Q: What does HISS give for titanium in an interstitial position (Tiᵢ) in β-Si₃N₄ (net spin moment: 1 μB for charge -1, 0 μB for charge -2) (remark: one charge is never the lowest (negative U))?
A: The mass-weighted displacement ΔQ between the charge states (-1/-2) is 2.52 amu^½ Å and the largest displacement of an atom between the charge states (-1/-2) is 0.26 Å.

Q: What does DD-r2SCAN give for vanadium in an interstitial position in diamond cubic Si (net spin moment: 3 μB for charge +2, 4 μB for charge +1) (remark: this level is far from its measurements)?
A: The mass-weighted displacement ΔQ between the charge states (+2/+1) is 0.39 amu^½ Å and the largest displacement of an atom between the charge states (+2/+1) is 0.02 Å.

Task: estimate the HISS result for a substitutional mercury impurity at the silicon site (Hg_Si) in alpha-quartz SiO₂ (space group No. 154) (N↑ − N↓ equivalent to 1 μB at q = -1 and 0 μB at q = -2, higher-lying local minimum at q = -1).
Answer: mass-weighted displacement ΔQ between the charge states (-1/-2) 5.65 amu^½ Å and largest displacement of an atom between the charge states (-1/-2) 0.66 Å

Q: What does HISS give for a substitutional iron impurity at the hafnium site (Fe_Hf) in baddeleyite-type HfO₂ (net spin moment: 5 μB for charge -1, 4 μB for charge -2)?
A: The mass-weighted displacement ΔQ between the charge states (-1/-2) is 1.63 amu^½ Å and the largest displacement of an atom between the charge states (-1/-2) is 0.15 Å.

Q: What does DFT-HSE06 give for a substitutional magnesium impurity at the silicon site (Mg_Si) in 4H-SiC (space group No. 186) (k configuration on the Si sublattice, M(q = -1) = 1 μ_B, M(q = -2) = 0 μ_B)?
A: The mass-weighted displacement ΔQ between the charge states (-1/-2) is 0.76 amu^½ Å and the largest displacement of an atom between the charge states (-1/-2) is 0.07 Å.

Task: estimate the HISS result for a vacancy on the indium sublattice next to a substitutional lithium impurity at the zinc site (V_In–Li_Zn) in InGaZnO₄ (space group No. 10) (with an ordered cation distribution, In sublattice site surrounded by 6 O at 2.19 Å on average, net spin moment 2 μB when the charge is -2 and 1 μB when it is -3) (remark: one charge is never the lowest (negative U); the pair isn't bound at some charges).
Answer: mass-weighted displacement ΔQ between the charge states (-2/-3) 3.17 amu^½ Å and largest displacement of an atom between the charge states (-2/-3) 0.20 Å

Q: What does DFT-HSE06 give for iridium in an interstitial position (Irᵢ) in sapphire (Al₂O₃) (N↑ − N↓ equivalent to 0 μB at q = +3 and 1 μB at q = +2, higher-lying local minimum at q = +2) (remark: the same atoms are lower as another defect)?
A: The mass-weighted displacement ΔQ between the charge states (+3/+2) is 2.03 amu^½ Å and the largest displacement of an atom between the charge states (+3/+2) is 0.24 Å.

Q: What does DFT-r2SCAN give for a substitutional fluorine impurity at the nitrogen site (F_N) in wurtzite GaN (net spin moment: 1 μB for charge +1, 0 μB for charge 0) (remark: one charge is never the lowest (negative U))?
A: The mass-weighted displacement ΔQ between the charge states (+1/0) is 5.11 amu^½ Å and the largest displacement of an atom between the charge states (+1/0) is 0.47 Å.